Calculated properties

## NaSnF2Br (010) (space group P21/m), thickness t = 8.1 Å
LDA results
electron affinity: 2.6 eV

## Cd3Hg2S3Se2 (100) (space group C2), thickness t = 18.8 Å
r²SCAN+rVV10 results
electron affinity: 5.2 eV

## BaI2O6 (110) (space group C2/c), thickness t = 12.3 Å
HLE16 results
electron affinity: 4.1 eV

## SrAu2SnS4 (100) (space group I222), thickness t = 9.7 Å
PBEsol+D3(BJ) results
electron affinity: 3.8 eV